compound, case, functional, result
gaseous SiMeEt, name: ethyl(methyl)silicon, ωB97M-V//ωB97X-D3(BJ), Si 3p component of the MO emptied upon vertical ionization 49 %; Si 3s component of the MO emptied upon vertical ionization 22 %; C 2p component of the MO emptied upon vertical ionization 16 %; H 1s component of the MO emptied upon vertical ionization 8 %; RMS radius of the orbital vacated by vertical ionization 1.7 Å
gaseous Si(SiMe3)F3, name: trifluoro(trimethylsilyl)silane, ωB97M-V//ωB97X-D3(BJ), Si 3p component of the MO emptied upon vertical ionization 38 %; C 2p component of the MO emptied upon vertical ionization 17 %; F 2p component of the MO emptied upon vertical ionization 16 %; Si 3s component of the MO emptied upon vertical ionization 13 %; H 1s component of the MO emptied upon vertical ionization 9 %; contribution from outside the free atoms' occupied shells to the orbital emptied by vertical ionisation 5 %